DFT results

| crystal | system | theory | closest nonbonded contact between adsorbate H and surface O [angstrom] | largest Δr(N–H) upon adsorption [angstrom] |
|---|---|---|---|---|
| NH<sub>3</sub> on Si-CH<sub>3</sub>-terminated α-cristobalite SiO<sub>2</sub>(101) (4.9 Si-CH<sub>3</sub> per nm²) | coverage 0.61 per nm², intact | r2SCAN+rVV10 | 2.40 | 0.003 |